Simulation summary

Crystal, Case, Functional, Remark, ω_harm [cm-1], Harmonic wavenumber after deuteration (H → D) [cm-1]
α-cristobalite SiO2(101) slab bearing 4.9 single silanols (≡Si-OH) per square nanometer of surface, "band of the torsion of OH bonded to Si (one mode per cell) at the reacting site before the step O-HfCl3* + H2Se → O-HfCl2(SeH)* + HCl (earlier: HfCl4 binds at O-H and loses Cl as HCl), lateral cell size 1.6 nm²", r2SCAN+rVV10, such values missed their lab check in r2SCAN+rVV10, 509, 369